First-principles data

We ran DFT-r2SCAN on AsHfMn$_{2}$P (No. 107) and found that its ρ is 9.514 g/cm3 and its mean nearest-neighbour distance is 2.342 angstrom.
When Hf$_{2}$Pt$_{3}$Si$_{4}$ (No. 164) is calculated with DFT-r2SCAN, the ρ is 10.82 g/cm3, the mean nearest-neighbour distance is 2.506 angstrom, the unit cell dimension a is 4.239 angstrom, the c-axis length is 10.40 angstrom and the average distance from the Pt site to its first coordination shell is 2.556 angstrom.
We ran DFT-HSE06 on AlAs$_{2}$B (No. 156) and found that its ρ is 4.316 g/cm3, its mean nearest-neighbour distance is 2.209 angstrom, its unit cell dimension a is 3.663 angstrom, its c-axis length is 18.64 angstrom and its ⟨d$_{NN}$⟩ (B site, 4-fold coordination) is 2.185 angstrom.
When chlorine pentafluoride (No. 36) is calculated with HSE06+D3, the ρ is 2.502 g/cm3, the mean nearest-neighbour distance is 1.637 angstrom and the ⟨d$_{NN}$⟩ (Cl site, 5-fold coordination) is 1.648 angstrom.